{"compound": "monoclinic Sc3IrC4", "space_group": "C2/m", "method": "DFT (r2SCAN)", "imaginary dielectric function ε_2 (interband only) at 3 eV": 12, "imaginary dielectric function ε_2 (interband only) at 5 eV": 8.0}
{"compound": "rhombohedral CaPt2Zn", "space_group": "R-3m", "method": "DFT (r2SCAN)", "C11 [GPa]": 229, "C12 [GPa]": 88.4, "C13 [GPa]": 84.1, "C33 [GPa]": 225, "C44 [GPa]": 43.7, "C14 [GPa]": 6.0}
{"compound": "orthorhombic Na2MnTiF8", "space_group": "Cmmm", "method": "r²SCAN+U", "net magnetization [μ_B/atom]": 0.42}
{"compound": "monoclinic Cs2Be2O3", "space_group": "P21/c", "method": "DFT (r2SCAN)", "electron effective mass along [010] [m0]": 0.43, "effective mass of conduction electrons along a direction inclined 23° to the reciprocal lattice vector a* [m0]": 0.47, "m_e* at 4° from [10−1] [m0]": 0.53}
{"compound": "monoclinic Bi6ZrO8(PO4)2", "space_group": "C2", "method": "DFT (r2SCAN)", "energy offset between the first and second valence bands [eV]": 0.10}
{"compound": "orthorhombic BaPd5Bi2", "space_group": "Immm", "method": "DFT (r2SCAN)", "zz component of the Ba electric-field-gradient tensor in its principal axis system [×10²¹ V/m²]": 4.67, "Ba-site field-gradient asymmetry parameter": 0.11, "Ba quadrupolar coupling constant C_Q (absolute value) [MHz]": 26.6, "highest-frequency Ba NQR line [MHz]": 13.3, "zz component of the Bi electric-field-gradient tensor in its principal axis system [×10²¹ V/m²]": -43.6, "Bi-site field-gradient asymmetry parameter": 0.76}
{"compound": "tetragonal Rh2AuSi", "space_group": "P4/mmm", "method": "DFT (r2SCAN)", "NN Rh–Si separation [angstrom]": 2.45, "closest Au–Au contact distance [angstrom]": 2.86}
{"compound": "monoclinic BiMgTiO5", "space_group": "P21/c", "method": "hybrid DFT (HSE06)", "calculated electronic band gap E_g with SOC included [eV]": 0.00}